DFT results

compound & symmetry & system & functional & electronic density of states near the Fermi level (within about 0.2 eV) [states/eV per atom] & Fermi-surface average of v$_{F}$ [10⁵ m/s] & energy difference ΔE with respect to the unstrained lattice [meV/atom] & longitudinal stress in uniaxial tension (+) or compression (−) [GPa] \\
\hline
TiCo$_{2}$Al & #123 & ε_[001] = -2.4%, uniaxial & DFT (LDA) & 0.583 & 3.291 & 5.181 & -7.026 \\